DFT results

Compound & Space group & Case & measured & Functional & Remark & Result \\
\hline
Ba$_{2}$NiTe$_{4}$O$_{10}$Cl$_{2}$ & P$\bar{1}$ & evaluated at temperature T = 300 K & - & r²SCAN+U & - & κ$_{lat}$ 1.7 W/mK; κ$_{lat}$ without phonon-isotope scattering 1.7 W/mK; lattice thermal conductivity at a grain size of 100 nm 1.4 W/mK; lattice thermal diffusivity (D$_{lat}$) 0.94 mm²/s; C$_{V}$ 1.83 MJ/(m³ K); specific-heat-weighted anharmonic phonon linewidth in percent of frequency 3.0 \\
Ca4O3F2 & C2/m & at 600 K & - & DFT (r2SCAN) & - & κ$_{lat}$ 3.8 W/mK; κ$_{lat}$ without phonon-isotope scattering 3.8 W/mK; lattice thermal conductivity at a grain size of 100 nm 3.2 W/mK; lattice thermal diffusivity (D$_{lat}$) 1.4 mm²/s; C$_{V}$ 2.60 MJ/(m³ K); specific-heat-weighted anharmonic phonon linewidth in percent of frequency 4.5 \\
Co(SO$_{4}$)F & P$\bar{1}$ & evaluated at temperature T = 300 K & - & r²SCAN+U & - & lattice thermal conductivity along the a axis 2.9 W/mK; LTC along the b-axis 3.2 W/mK; LTC along the c-axis 3.8 W/mK \\
Ca2MoF8 & C2/m & at 300 K & - & r²SCAN+U & - & κ$_{lat}$ 2.9 W/mK; κ$_{lat}$ without phonon-isotope scattering 2.9 W/mK; lattice thermal conductivity at a grain size of 100 nm 2.4 W/mK; lattice thermal diffusivity (D$_{lat}$) 1.2 mm²/s; C$_{V}$ 2.38 MJ/(m³ K); specific-heat-weighted anharmonic phonon linewidth in percent of frequency 5.4 \\
Gd$_{2}$WO$_{6}$ (gadolinium tungsten oxide) & P2$_{1}$2$_{1}$2$_{1}$ & evaluated at temperature T = 600 K & - & DFT (r2SCAN) & - & κ$_{lat}$ 1.8 W/mK; κ$_{lat}$ without phonon-isotope scattering 1.9 W/mK; lattice thermal conductivity at a grain size of 100 nm 1.5 W/mK; lattice thermal diffusivity (D$_{lat}$) 0.65 mm²/s; C$_{V}$ 2.86 MJ/(m³ K); specific-heat-weighted anharmonic phonon linewidth in percent of frequency 5.3 \\
Cu$_{2}$GeSe$_{3}$ & Cc & evaluated at temperature T = 300 K & Cu2GeSe3 (tetragonal): thermal conductivity 2.4 W/(m K) (300 K, with excess Ge) & DFT (r2SCAN) & - & κ$_{lat}$ 4.5 W/mK; κ$_{lat}$ without phonon-isotope scattering 4.5 W/mK; lattice thermal conductivity at a grain size of 100 nm 2.1 W/mK; lattice thermal diffusivity (D$_{lat}$) 2.5 mm²/s; C$_{V}$ 1.83 MJ/(m³ K); specific-heat-weighted anharmonic phonon linewidth in percent of frequency 3.1 \\
Ca2RhNbO6 & P21/c & at 300 K & - & DFT (r2SCAN) & - & lattice thermal conductivity along the a axis 7.7 W/mK; LTC along the b-axis 7.1 W/mK; LTC along the c-axis 7.4 W/mK \\
RbYS$_{4}$ (rubidium yttrium sulfide) & P4/nbm & evaluated at temperature T = 600 K & - & DFT (r2SCAN) & - & κ$_{lat}$ 1.5 W/mK; κ$_{lat}$ without phonon-isotope scattering 1.5 W/mK; lattice thermal conductivity at a grain size of 100 nm 1.3 W/mK; lattice thermal diffusivity (D$_{lat}$) 0.90 mm²/s; C$_{V}$ 1.66 MJ/(m³ K); specific-heat-weighted anharmonic phonon linewidth in percent of frequency 4.9 \\
nickelaustinite (CaNi(AsO$_{4}$)(OH)) & - & evaluated at temperature T = 300 K & - & r²SCAN+U & - & lattice thermal conductivity along the a axis 3.7 W/mK; LTC along the b-axis 3.3 W/mK; LTC along the c-axis 4.1 W/mK \\
LaEr$_{3}$S$_{6}$ (lanthanum erbium sulfide) & P2$_{1}$/m & evaluated at temperature T = 600 K & - & DFT (r2SCAN) & - & lattice thermal conductivity along the a axis 1.4 W/mK; LTC along the b-axis 2.2 W/mK; LTC along the c-axis 1.8 W/mK \\
Zn$_{2}$Sn$_{3}$O$_{8}$ (zinc tin oxide) & P6$_{3}$mc & evaluated at temperature T = 600 K & - & DFT (r2SCAN) & - & lattice thermal conductivity along the a axis 4.5 W/mK; LTC along the b-axis 4.5 W/mK; LTC along the c-axis 2.6 W/mK \\
CrV$_{3}$Se$_{6}$ (chromium vanadium selenide) & P$\bar{1}$ & evaluated at temperature T = 600 K & - & DFT (r2SCAN) & - & lattice thermal conductivity along the a axis 1.1 W/mK; LTC along the b-axis 1.1 W/mK; LTC along the c-axis 1.0 W/mK \\
AgInGeSe$_{4}$ & I$\bar{4}$ & evaluated at temperature T = 300 K & - & r²SCAN+rVV10 & - & lattice thermal conductivity along the a axis 2.4 W/mK; LTC along the b-axis 2.4 W/mK; LTC along the c-axis 2.1 W/mK \\
CsErZnSe3 & Cmcm & at 600 K & - & r²SCAN+rVV10 & - & lattice thermal conductivity along the a axis 1.3 W/mK; LTC along the b-axis 0.36 W/mK; LTC along the c-axis 0.76 W/mK \\
Ca$_{4}$Bi$_{2}$O$_{9}$ (calcium bismuth oxide) & P$\bar{3}$c1 & evaluated at temperature T = 600 K & - & DFT (r2SCAN) & - & κ$_{lat}$ 2.9 W/mK; κ$_{lat}$ without phonon-isotope scattering 2.9 W/mK; lattice thermal conductivity at a grain size of 100 nm 2.2 W/mK; lattice thermal diffusivity (D$_{lat}$) 1.1 mm²/s; C$_{V}$ 2.71 MJ/(m³ K); specific-heat-weighted anharmonic phonon linewidth in percent of frequency 4.1 \\
Dy2OS2 & P21/c & at 300 K & - & DFT (r2SCAN) & - & κ$_{lat}$ 3.8 W/mK; κ$_{lat}$ without phonon-isotope scattering 3.8 W/mK; lattice thermal conductivity at a grain size of 100 nm 2.5 W/mK; lattice thermal diffusivity (D$_{lat}$) 2.0 mm²/s; C$_{V}$ 1.92 MJ/(m³ K); specific-heat-weighted anharmonic phonon linewidth in percent of frequency 1.5 \\
hexagonal NbSi$_{2}$ & - & evaluated at temperature T = 600 K & - & DFT (r2SCAN) & metallic, and in good metals electrons carry most of the heat; by r2SCAN, their part is 24 W/(m K) at 300 K; the lattice part leaves out scattering by electrons, so may be too high & lattice thermal conductivity along the a axis 10 W/mK; LTC along the b-axis 10 W/mK; LTC along the c-axis 12 W/mK \\
SrSbO2F & P21/m & at 300 K & - & DFT (r2SCAN) & - & κ$_{lat}$ 2.5 W/mK; κ$_{lat}$ without phonon-isotope scattering 2.5 W/mK; lattice thermal conductivity at a grain size of 100 nm 1.9 W/mK; lattice thermal diffusivity (D$_{lat}$) 1.3 mm²/s; C$_{V}$ 1.86 MJ/(m³ K); specific-heat-weighted anharmonic phonon linewidth in percent of frequency 5.2 \\
Ca$_{2}$YW$_{2}$O$_{8}$(AsO$_{4}$) & I4$_{1}$/a & evaluated at temperature T = 300 K & - & DFT (r2SCAN) & - & κ$_{lat}$ 2.2 W/mK; κ$_{lat}$ without phonon-isotope scattering 2.2 W/mK; lattice thermal conductivity at a grain size of 100 nm 1.9 W/mK; lattice thermal diffusivity (D$_{lat}$) 0.89 mm²/s; C$_{V}$ 2.46 MJ/(m³ K); specific-heat-weighted anharmonic phonon linewidth in percent of frequency 2.4 \\
PtSeS & P3m1 & evaluated at temperature T = 600 K & - & r²SCAN+rVV10 & - & lattice thermal conductivity along the a axis 38 W/mK; LTC along the b-axis 38 W/mK; LTC along the c-axis 1.9 W/mK \\
Ba$_{2}$Hf$_{7}$O$_{16}$ (barium hafnium oxide) & R$\bar{3}$ & evaluated at temperature T = 300 K & - & DFT (r2SCAN) & - & κ$_{lat}$ 4.7 W/mK; κ$_{lat}$ without phonon-isotope scattering 4.7 W/mK; lattice thermal conductivity at a grain size of 100 nm 3.3 W/mK; lattice thermal diffusivity (D$_{lat}$) 1.9 mm²/s; C$_{V}$ 2.52 MJ/(m³ K); specific-heat-weighted anharmonic phonon linewidth in percent of frequency 2.7 \\
Nb$_{2}$Pd$_{3}$Se$_{8}$ (niobium palladium selenide) & Pbam & evaluated at temperature T = 600 K & - & DFT (r2SCAN) & - & κ$_{lat}$ 4.0 W/mK; κ$_{lat}$ without phonon-isotope scattering 4.0 W/mK; lattice thermal conductivity at a grain size of 100 nm 2.7 W/mK; lattice thermal diffusivity (D$_{lat}$) 2.3 mm²/s; C$_{V}$ 1.74 MJ/(m³ K); specific-heat-weighted anharmonic phonon linewidth in percent of frequency 1.6 \\
SrBiMnFeO$_{6}$ & R3 & evaluated at temperature T = 300 K & - & r²SCAN+U & - & κ$_{lat}$ 2.8 W/mK; κ$_{lat}$ without phonon-isotope scattering 2.8 W/mK; lattice thermal conductivity at a grain size of 100 nm 2.0 W/mK; lattice thermal diffusivity (D$_{lat}$) 0.96 mm²/s; C$_{V}$ 2.86 MJ/(m³ K); specific-heat-weighted anharmonic phonon linewidth in percent of frequency 4.3 \\
PdSb2O6 & P42/mnm & at 300 K & - & DFT (r2SCAN) & - & lattice thermal conductivity along the a axis 25 W/mK; LTC along the b-axis 25 W/mK; LTC along the c-axis 28 W/mK \\